When the reaction In-O + H2S → In-SH + H-O of one molecule with one In-O bond in InGaZnO₄ (amorphous) (one representative 2.12 Å bond, the attacked indium having 5 O neighbours and the leaving O having 4 In neighbours at 90°, 99° and 117° from the bond, in the reacted configuration) is calculated with r2SCAN+rVV10 (remark: a learned potential made the glass; other bonds change too; the attacked bond doesn't fully break), the Bader charge on the attacked In atom is 1.90 e, the leaving O Bader charge is -1.29 e, the net Bader charge on the reacting molecule's S is -0.39 e and the QTAIM charge of the transferred H atom is 0.61 e.